{"formula": "cluster of 5 W atoms on the clean rutile TiO2(110) surface", "case": "best structure from the search, no reaction with the substrate", "xc": "rev-vdW-DF2", "remark": "the same calculation in r2SCAN+rVV10 missed its lab check; depends on the slab's thickness", "energy per atom relative to the bulk metal [eV]": 2.29, "binding energy per atom against free atoms (positive if bound) [eV]": 6.45}
{"formula": "clean m-ZrO2(-111) surface with an adsorbed Rh_4 cluster", "case": "best structure from the search, no reaction with the substrate", "xc": "PBEsol", "remark": "the same calculation in r2SCAN+rVV10 missed its lab check", "energy per atom relative to the bulk metal [eV]": 2.18, "binding energy per atom against free atoms (positive if bound) [eV]": 4.50, "energy to split into adsorbed clusters of 2 and 2 atoms [eV]": 1.51}
{"formula": "adsorbed Zn cluster of size n = 4 on an isolated MoS2 monolayer with a 1/16 fraction of S vacancies in its top S plane", "case": "best structure from the search, no reaction with the substrate", "xc": "PBEsol", "remark": "the same calculation in r2SCAN+rVV10 missed its lab check", "energy per atom relative to the bulk metal [eV]": 0.75, "binding energy per atom against free atoms (positive if bound) [eV]": 0.84}